Relaxed structures from a DFT study of AlH(CH3) adsorbed on Al-terminated Al3Ta(110) precovered with 17.2 F per nm²

They can include metastable forms and reference structures, such as a clean host or a free molecule. Learned potentials proposed many of the starting structures, and made any amorphous part.

A slab (Al67CF24H4Ta18), relaxed in rev-vdW-DF2 with the first 48 atoms held:
114
Lattice="10.8783 0 0 -2.7196 12.8247 0 0 0 27.5" pbc="T T F"
Al 1.36 2.138 6
Al 4.079 2.138 6
Al 6.799 2.138 6
Al 9.518 2.138 6
Al -1.36 6.412 6
Al 1.36 6.412 6
Al 4.079 6.412 6
Al 6.799 6.412 6
Al -1.36 10.687 6
Al 1.36 10.687 6
Al 4.079 10.687 6
Al 6.799 10.687 6
Al 0 0 7.36
Ta 2.72 0 7.36
Al 5.439 0 7.36
Ta 8.159 0 7.36
Ta 0 4.275 7.36
Al 2.72 4.275 7.36
Ta 5.439 4.275 7.36
Al 8.159 4.275 7.36
Al 0 8.55 7.36
Ta 2.72 8.55 7.36
Al 5.439 8.55 7.36
Ta 8.159 8.55 7.36
Al 1.36 2.138 8.72
Al 4.079 2.138 8.72
Al 6.799 2.138 8.72
Al 9.518 2.138 8.72
Al -1.36 6.412 8.72
Al 1.36 6.412 8.72
Al 4.079 6.412 8.72
Al 6.799 6.412 8.72
Al -1.36 10.687 8.72
Al 1.36 10.687 8.72
Al 4.079 10.687 8.72
Al 6.799 10.687 8.72
Ta 0 0 10.079
Al 2.72 0 10.079
Ta 5.439 0 10.079
Al 8.159 0 10.079
Al 0 4.275 10.079
Ta 2.72 4.275 10.079
Al 5.439 4.275 10.079
Ta 8.159 4.275 10.079
Ta 0 8.55 10.079
Al 2.72 8.55 10.079
Ta 5.439 8.55 10.079
Al 8.159 8.55 10.079
Al 6.829 2.146 11.412
Al 1.367 6.406 11.398
Al 4.073 2.119 11.515
Al 1.338 2.17 11.53
Al 4.08 6.337 11.542
Al -1.355 6.419 11.477
Al -1.356 10.659 11.462
Al 1.304 10.678 11.47
Al 6.799 10.667 11.46
Al 9.528 2.161 11.628
Al 6.798 6.392 11.551
Al 4.055 10.667 11.594
Ta 2.646 0.039 12.675
Ta 5.487 4.206 12.699
Ta 8.232 8.543 12.688
Ta 5.415 12.785 12.684
Al 5.491 0.052 12.789
Al 8.194 4.193 12.84
Ta 0.024 4.406 12.786
Ta 2.682 8.501 12.828
Al 5.343 8.511 12.798
Al 8.008 12.71 12.847
Al 2.768 4.241 12.886
Al -0.014 8.444 12.857
Al 6.684 2.046 14.142
Al 1.36 6.419 14.091
F 6.488 9.09 14.131
F -1.695 12.118 14.084
Al 1.536 10.574 14.227
F 1.519 12.464 14.228
F 2.256 1.333 14.496
F 8.338 7.095 14.482
Al 4.105 6.717 14.603
Al 9.498 5.743 14.777
Al 6.105 10.983 14.842
Al -1.517 9.774 14.902
Al 9.022 0.862 14.984
Al 6.565 5.089 14.954
F 0.663 3.55 15.165
Al 4.379 3.598 15.209
F -0.002 10.729 15.202
F 5.288 1.944 15.347
F 5.862 6.685 15.3
F -0.243 1.315 15.483
F 7.934 2.144 15.605
F 3.56 5.323 15.618
Al 3.258 9.198 15.559
F 7.848 10.488 15.606
F 2.591 10.889 15.71
Al 1.416 2.134 15.831
F 8.116 4.982 15.795
H 1.342 6.675 15.797
F 4.921 10.034 15.842
F 3.036 2.977 16.162
F 3.923 7.719 16.239
F 6.138 12.332 16.171
F 5.691 4.249 16.337
F -0.924 8.754 16.305
F -0.82 6.284 16.39
F 1.733 8.849 16.648
Al 0.411 7.592 16.927
F 1.372 1.529 17.382
C 0.455 7.331 18.844
H 1.248 6.619 19.122
H -0.494 6.925 19.222
H 0.664 8.27 19.376

A slab (Al67CF24H4Ta18), relaxed in rev-vdW-DF2 with the first 48 atoms held:
114
Lattice="10.8783 0 0 -2.7196 12.8247 0 0 0 27.5" pbc="T T F"
Al 1.36 2.138 6
Al 4.079 2.138 6
Al 6.799 2.138 6
Al 9.518 2.138 6
Al -1.36 6.412 6
Al 1.36 6.412 6
Al 4.079 6.412 6
Al 6.799 6.412 6
Al -1.36 10.687 6
Al 1.36 10.687 6
Al 4.079 10.687 6
Al 6.799 10.687 6
Al 0 0 7.36
Ta 2.72 0 7.36
Al 5.439 0 7.36
Ta 8.159 0 7.36
Ta 0 4.275 7.36
Al 2.72 4.275 7.36
Ta 5.439 4.275 7.36
Al 8.159 4.275 7.36
Al 0 8.55 7.36
Ta 2.72 8.55 7.36
Al 5.439 8.55 7.36
Ta 8.159 8.55 7.36
Al 1.36 2.138 8.72
Al 4.079 2.138 8.72
Al 6.799 2.138 8.72
Al 9.518 2.138 8.72
Al -1.36 6.412 8.72
Al 1.36 6.412 8.72
Al 4.079 6.412 8.72
Al 6.799 6.412 8.72
Al -1.36 10.687 8.72
Al 1.36 10.687 8.72
Al 4.079 10.687 8.72
Al 6.799 10.687 8.72
Ta 0 0 10.079
Al 2.72 0 10.079
Ta 5.439 0 10.079
Al 8.159 0 10.079
Al 0 4.275 10.079
Ta 2.72 4.275 10.079
Al 5.439 4.275 10.079
Ta 8.159 4.275 10.079
Ta 0 8.55 10.079
Al 2.72 8.55 10.079
Ta 5.439 8.55 10.079
Al 8.159 8.55 10.079
Al 1.295 2.128 11.351
Al 4.152 2.128 11.387
Al 4.065 6.411 11.42
Al 4.036 10.679 11.389
Al -1.362 6.418 11.462
Al 1.382 6.391 11.463
Al 6.772 6.418 11.454
Al 6.784 10.639 11.456
Al 9.509 2.109 11.612
Al 6.832 2.159 11.587
Al -1.351 10.733 11.618
Al 1.351 10.784 11.735
Ta 5.398 12.706 12.645
Ta 0.072 4.227 12.658
Ta 5.38 4.356 12.698
Ta 2.683 8.513 12.749
Ta 8.23 8.513 12.698
Ta 2.708 0.214 12.762
Al 5.27 8.512 12.815
Al 7.994 12.707 12.838
Al 7.999 4.39 12.868
Al 0.033 8.545 12.944
Al 5.484 0.348 13.07
Al 2.763 3.469 13.084
Al 3.668 6.059 14.033
Al 3.794 10.676 14.007
F 0.439 5.841 14.124
F 6.478 8.463 14.117
F 0.814 0.677 14.165
F 9.205 4.363 14.176
H 2.525 7.439 14.245
F 5.411 1.223 14.837
Al 8.456 1.332 14.827
Al -1.955 10.005 14.798
Al 0.645 2.657 14.863
Al 6.179 5.71 14.876
Al 6.148 11.581 14.909
Al 9.009 7.299 15.008
Al 0.843 11.552 14.993
Al 5.762 3.105 15.069
Al 3.421 1.414 15.221
F 2.68 11.466 15.268
F 4.796 6.71 15.438
F 9.961 2.096 15.546
F 2.566 5.442 15.486
F 4.974 10.382 15.466
F -0.977 11.318 15.452
Al 2.273 8.775 15.586
F 7.363 2.43 15.725
F 7.492 6.605 15.71
F 7.509 10.736 15.682
Al 0.82 5.744 15.799
F 0.896 9.943 15.881
F 1.834 1.946 16.016
F 4.268 2.744 16.132
F -0.919 6.231 16.118
F -1.737 8.742 16.142
F 8.643 0.033 16.185
F 6.11 4.517 16.243
F 0.543 4.114 16.301
F 1.212 7.362 16.333
F 3.588 0.008 16.357
H 4.367 8.491 17.129
C 3.366 8.934 17.212
H 3.494 9.989 17.494
H 2.837 8.431 18.038

A slab (Al67CF24H4Ta18), relaxed in rev-vdW-DF2 with the first 48 atoms held:
114
Lattice="10.8783 0 0 -2.7196 12.8247 0 0 0 27.5" pbc="T T F"
Al 1.36 2.138 6
Al 4.079 2.138 6
Al 6.799 2.138 6
Al 9.518 2.138 6
Al -1.36 6.412 6
Al 1.36 6.412 6
Al 4.079 6.412 6
Al 6.799 6.412 6
Al -1.36 10.687 6
Al 1.36 10.687 6
Al 4.079 10.687 6
Al 6.799 10.687 6
Al 0 0 7.36
Ta 2.72 0 7.36
Al 5.439 0 7.36
Ta 8.159 0 7.36
Ta 0 4.275 7.36
Al 2.72 4.275 7.36
Ta 5.439 4.275 7.36
Al 8.159 4.275 7.36
Al 0 8.55 7.36
Ta 2.72 8.55 7.36
Al 5.439 8.55 7.36
Ta 8.159 8.55 7.36
Al 1.36 2.138 8.72
Al 4.079 2.138 8.72
Al 6.799 2.138 8.72
Al 9.518 2.138 8.72
Al -1.36 6.412 8.72
Al 1.36 6.412 8.72
Al 4.079 6.412 8.72
Al 6.799 6.412 8.72
Al -1.36 10.687 8.72
Al 1.36 10.687 8.72
Al 4.079 10.687 8.72
Al 6.799 10.687 8.72
Ta 0 0 10.079
Al 2.72 0 10.079
Ta 5.439 0 10.079
Al 8.159 0 10.079
Al 0 4.275 10.079
Ta 2.72 4.275 10.079
Al 5.439 4.275 10.079
Ta 8.159 4.275 10.079
Ta 0 8.55 10.079
Al 2.72 8.55 10.079
Ta 5.439 8.55 10.079
Al 8.159 8.55 10.079
Al 1.401 2.134 11.31
Al 9.378 2.19 11.295
Al 4.089 2.17 11.399
Al 4.048 6.409 11.389
Al 4.1 10.683 11.402
Al 6.78 6.448 11.457
Al -1.34 10.71 11.52
Al 6.773 2.202 11.62
Al 9.524 6.365 11.626
Al 6.834 10.749 11.551
Al 1.346 6.278 11.656
Al 1.377 10.766 11.694
Ta 8.21 0.048 12.602
Ta 5.38 4.397 12.695
Ta 2.699 8.517 12.719
Ta 8.227 8.595 12.689
Ta 2.666 0.101 12.752
Ta 0.049 3.974 12.752
Al 5.282 8.535 12.797
Al 7.987 4.421 12.888
Al 0.031 8.588 12.896
Al 5.303 0.455 12.989
Al 10.688 0.882 12.963
Al 2.777 3.674 13.074
F 3.793 12.153 13.916
Al 3.773 6.19 14.002
H 2.387 7.346 14.049
F 0.928 0.059 14.086
F 6.474 8.558 14.108
F 8.961 3.615 14.184
Al 3.562 10.347 14.316
F 5.391 1.224 14.742
Al 6.329 11.639 14.808
Al 8.572 1.583 14.853
Al 6.17 5.684 14.911
Al 8.941 7.231 14.86
Al -1.9 9.942 14.911
Al 0.73 5.482 14.972
Al 5.7 3.098 15.057
Al 0.765 11.472 15.122
Al 3.356 1.359 15.161
Al 0.572 2.84 15.155
F 2.587 5.513 15.256
F 5.02 10.502 15.363
F -1.098 5.823 15.493
F 4.827 6.761 15.451
Al 1.973 8.483 15.466
F 2.525 11.17 15.603
F 7.443 6.635 15.7
F 7.524 10.7 15.719
F -0.993 11.248 15.713
F 7.264 2.39 15.782
F 0.817 7.118 15.788
F 0.671 9.702 15.766
F 9.984 2.123 15.916
F 8.6 0.057 16.041
F 1.77 1.833 15.991
F 4.198 2.693 16.075
F -1.746 8.561 16.133
F 0.694 4.225 16.335
F 6.041 4.499 16.266
F 3.578 0.022 16.375
C 3.047 8.466 17.107
H 4.037 8.938 17.053
H 3.205 7.428 17.44
H 2.473 8.988 17.891

A slab (Al67CF24H4Ta18), relaxed in rev-vdW-DF2 with the first 48 atoms held:
114
Lattice="10.8783 0 0 -2.7196 12.8247 0 0 0 27.5" pbc="T T F"
Al 1.36 2.138 6
Al 4.079 2.138 6
Al 6.799 2.138 6
Al 9.518 2.138 6
Al -1.36 6.412 6
Al 1.36 6.412 6
Al 4.079 6.412 6
Al 6.799 6.412 6
Al -1.36 10.687 6
Al 1.36 10.687 6
Al 4.079 10.687 6
Al 6.799 10.687 6
Al 0 0 7.36
Ta 2.72 0 7.36
Al 5.439 0 7.36
Ta 8.159 0 7.36
Ta 0 4.275 7.36
Al 2.72 4.275 7.36
Ta 5.439 4.275 7.36
Al 8.159 4.275 7.36
Al 0 8.55 7.36
Ta 2.72 8.55 7.36
Al 5.439 8.55 7.36
Ta 8.159 8.55 7.36
Al 1.36 2.138 8.72
Al 4.079 2.138 8.72
Al 6.799 2.138 8.72
Al 9.518 2.138 8.72
Al -1.36 6.412 8.72
Al 1.36 6.412 8.72
Al 4.079 6.412 8.72
Al 6.799 6.412 8.72
Al -1.36 10.687 8.72
Al 1.36 10.687 8.72
Al 4.079 10.687 8.72
Al 6.799 10.687 8.72
Ta 0 0 10.079
Al 2.72 0 10.079
Ta 5.439 0 10.079
Al 8.159 0 10.079
Al 0 4.275 10.079
Ta 2.72 4.275 10.079
Al 5.439 4.275 10.079
Ta 8.159 4.275 10.079
Ta 0 8.55 10.079
Al 2.72 8.55 10.079
Ta 5.439 8.55 10.079
Al 8.159 8.55 10.079
Al 1.334 6.425 11.409
Al 1.309 10.658 11.415
Al 1.38 2.12 11.484
Al 6.83 2.144 11.451
Al -1.359 6.424 11.538
Al 4.087 6.398 11.479
Al 6.802 6.418 11.501
Al -1.359 10.669 11.456
Al 6.778 10.682 11.457
Al 4.073 2.145 11.574
Al 9.539 2.126 11.554
Al 4.016 10.688 11.645
Ta 2.712 0.015 12.708
Ta 5.544 4.273 12.725
Ta 8.181 8.57 12.675
Ta 5.446 12.784 12.687
Al 5.336 0.056 12.837
Al 8.279 4.097 12.845
Ta 0.059 4.319 12.764
Al 2.805 4.468 12.837
Ta 2.635 8.487 12.825
Al 5.284 8.507 12.794
Al 8.03 12.68 12.838
Al -0.059 8.513 12.897
Al 1.244 6.407 14.112
F 6.376 9.187 14.111
Al 1.475 10.798 14.057
F -1.856 11.915 14.179
F 0.675 2.833 14.348
F 6.302 0.729 14.371
F 8.043 7.162 14.374
Al 6.524 2.552 14.515
Al 6.851 5.83 14.47
F 2.422 0.938 14.669
Al 3.991 6.861 14.77
Al -1.617 10.021 14.841
Al 6.003 10.991 14.858
Al 9.175 0.895 14.993
Al 4.28 3.898 15.052
F 0 10.809 15.163
Al 9.765 4.973 15.309
F 5.764 6.909 15.382
F 8.022 2.186 15.543
Al 3.059 9.343 15.532
F 2.491 11.092 15.577
Al 1.437 2.001 15.728
F 2.778 3.228 15.703
F 7.915 5.03 15.729
F 7.668 10.509 15.653
F -0.179 1.109 15.824
H 1.18 6.757 15.819
F 4.761 10.108 15.832
F 3.877 5.406 15.943
F 5.424 2.809 16.002
F 5.941 12.407 16.125
F -1.031 6.448 16.333
F 3.716 7.874 16.319
F -1.106 8.935 16.25
F -0.511 3.809 16.398
F 1.537 9.023 16.564
Al 0.188 7.764 16.862
F 1.74 1.623 17.322
C 0.262 7.547 18.783
H 1.148 6.963 19.077
H -0.622 7.02 19.171
H 0.333 8.519 19.294

A slab (Al67CF24H4Ta18), relaxed in rev-vdW-DF2 with the first 48 atoms held:
114
Lattice="10.8783 0 0 -2.7196 12.8247 0 0 0 27.5" pbc="T T F"
Al 1.36 2.138 6
Al 4.079 2.138 6
Al 6.799 2.138 6
Al 9.518 2.138 6
Al -1.36 6.412 6
Al 1.36 6.412 6
Al 4.079 6.412 6
Al 6.799 6.412 6
Al -1.36 10.687 6
Al 1.36 10.687 6
Al 4.079 10.687 6
Al 6.799 10.687 6
Al 0 0 7.36
Ta 2.72 0 7.36
Al 5.439 0 7.36
Ta 8.159 0 7.36
Ta 0 4.275 7.36
Al 2.72 4.275 7.36
Ta 5.439 4.275 7.36
Al 8.159 4.275 7.36
Al 0 8.55 7.36
Ta 2.72 8.55 7.36
Al 5.439 8.55 7.36
Ta 8.159 8.55 7.36
Al 1.36 2.138 8.72
Al 4.079 2.138 8.72
Al 6.799 2.138 8.72
Al 9.518 2.138 8.72
Al -1.36 6.412 8.72
Al 1.36 6.412 8.72
Al 4.079 6.412 8.72
Al 6.799 6.412 8.72
Al -1.36 10.687 8.72
Al 1.36 10.687 8.72
Al 4.079 10.687 8.72
Al 6.799 10.687 8.72
Ta 0 0 10.079
Al 2.72 0 10.079
Ta 5.439 0 10.079
Al 8.159 0 10.079
Al 0 4.275 10.079
Ta 2.72 4.275 10.079
Al 5.439 4.275 10.079
Ta 8.159 4.275 10.079
Ta 0 8.55 10.079
Al 2.72 8.55 10.079
Ta 5.439 8.55 10.079
Al 8.159 8.55 10.079
Al 4.061 6.414 11.346
Al 6.798 6.427 11.425
Al 4.041 10.693 11.404
Al 1.366 2.106 11.476
Al 9.494 2.118 11.454
Al 6.807 2.208 11.497
Al -1.363 10.678 11.53
Al 1.324 10.704 11.547
Al 6.774 10.669 11.486
Al 4.08 2.146 11.567
Al 1.379 6.34 11.598
Al 9.522 6.353 11.599
Ta 2.703 0.021 12.692
Ta 0.065 4.167 12.715
Ta 5.427 4.4 12.722
Ta 8.195 8.529 12.672
Ta 2.728 8.582 12.728
Ta 5.387 12.776 12.72
Al 5.326 8.462 12.783
Al 8.011 12.802 12.791
Al 8.083 4.475 12.945
Al 0.014 8.386 12.891
Al 2.58 12.798 12.884
Al 2.746 4.137 12.962
Al 3.851 6.423 13.93
F 6.309 0.933 14.135
F 6.523 8.588 14.113
Al 4.015 10.61 14.104
F 9.143 3.432 14.154
F -1.658 12.79 14.158
H 2.559 7.607 14.3
Al 8.972 1.558 14.779
F 0.026 7.34 14.834
Al -1.724 9.828 14.777
Al 6 2.799 14.852
Al 1.061 2.886 14.877
Al 1.594 9.717 14.874
Al 6.349 11.637 14.949
Al 8.938 7.111 14.974
Al 0.476 5.515 15.116
Al 6.063 5.502 15.065
Al 3.611 0.681 15.302
F -0.09 10.398 15.284
F 2.686 11.078 15.397
F -0.316 1.909 15.535
F 4.649 6.535 15.621
F 5.216 10.407 15.594
F 7.909 10.9 15.557
F 2.32 1.94 15.67
F 7.595 2.294 15.671
F 7.333 6.552 15.737
F 4.863 1.858 15.887
F -1.202 5.703 15.895
F 8.961 0.133 16.134
F 9.023 8.563 16.118
F 0.847 4.046 16.24
F 1.789 6.28 16.187
F 6.039 4.189 16.255
F 1.684 8.929 16.498
F 0.685 12.536 16.646
Al 1.8 7.471 17.553
H 4.274 7.875 17.988
F 0.262 7.284 18.165
C 3.439 7.453 18.567
H 3.72 6.429 18.857
H 3.343 8.041 19.492

A slab (Al66F24Ta18), relaxed in rev-vdW-DF2 with the first 48 atoms held:
108
Lattice="10.8783 0 0 -2.7196 12.8247 0 0 0 27.5" pbc="T T F"
Al 1.36 2.138 6
Al 4.079 2.138 6
Al 6.799 2.138 6
Al 9.518 2.138 6
Al -1.36 6.412 6
Al 1.36 6.412 6
Al 4.079 6.412 6
Al 6.799 6.412 6
Al -1.36 10.687 6
Al 1.36 10.687 6
Al 4.079 10.687 6
Al 6.799 10.687 6
Al 0 0 7.36
Ta 2.72 0 7.36
Al 5.439 0 7.36
Ta 8.159 0 7.36
Ta 0 4.275 7.36
Al 2.72 4.275 7.36
Ta 5.439 4.275 7.36
Al 8.159 4.275 7.36
Al 0 8.55 7.36
Ta 2.72 8.55 7.36
Al 5.439 8.55 7.36
Ta 8.159 8.55 7.36
Al 1.36 2.138 8.72
Al 4.079 2.138 8.72
Al 6.799 2.138 8.72
Al 9.518 2.138 8.72
Al -1.36 6.412 8.72
Al 1.36 6.412 8.72
Al 4.079 6.412 8.72
Al 6.799 6.412 8.72
Al -1.36 10.687 8.72
Al 1.36 10.687 8.72
Al 4.079 10.687 8.72
Al 6.799 10.687 8.72
Ta 0 0 10.079
Al 2.72 0 10.079
Ta 5.439 0 10.079
Al 8.159 0 10.079
Al 0 4.275 10.079
Ta 2.72 4.275 10.079
Al 5.439 4.275 10.079
Ta 8.159 4.275 10.079
Ta 0 8.55 10.079
Al 2.72 8.55 10.079
Ta 5.439 8.55 10.079
Al 8.159 8.55 10.079
Al 4.058 6.4 11.424
Al 9.493 6.398 11.425
Al 4.046 10.668 11.406
Al 1.324 2.153 11.487
Al 1.386 6.39 11.499
Al 6.792 6.397 11.468
Al -1.342 10.644 11.534
Al 6.8 10.631 11.454
Al 1.355 10.727 11.499
Al 6.803 2.143 11.573
Al 4.088 2.163 11.551
Al 9.494 2.163 11.686
Ta 2.715 8.53 12.627
Ta 2.746 0.018 12.675
Ta 0.047 4.318 12.656
Ta 5.428 4.394 12.716
Ta 8.194 8.508 12.675
Ta 5.444 12.666 12.678
Al -0.079 8.323 12.844
Al 8.028 12.73 12.816
Al 8.084 4.239 12.93
Al 5.282 8.453 12.862
Al 5.494 0.199 13.008
Al 2.735 4.063 12.966
F 6.564 8.519 14.136
F 1.127 8.945 14.09
Al 3.954 10.647 14.083
Al 3.663 6.394 14.193
F -1.685 12.744 14.166
F 9.328 5.148 14.295
F 5.516 1.164 14.779
Al 8.67 1.343 14.808
Al 0.998 11.508 14.776
Al 0.681 3.091 14.926
Al 6.192 5.664 14.925
Al -1.72 9.71 14.851
Al 6.343 11.53 14.933
Al 3.485 1.397 14.958
Al 5.876 3.028 15.021
F 0.303 6.811 14.976
Al 9.317 6.829 15.152
F 2.536 10.802 15.342
F 10.104 2.212 15.561
F 2.529 6.012 15.631
F 7.598 6.525 15.612
F 4.939 6.77 15.56
F 5.102 10.407 15.588
F -0.329 10.583 15.593
F 7.821 10.698 15.606
F 1.868 1.961 15.652
F 7.478 2.36 15.704
F 4.275 2.707 15.948
F -1.608 8.423 16.12
F 0.904 12.799 16.117
F 8.97 0.026 16.163
F 6.17 4.424 16.245
F 0.848 4.207 16.387
Al 0.907 5.982 16.473
F -0.955 5.982 16.677
F 1.327 6.725 17.885
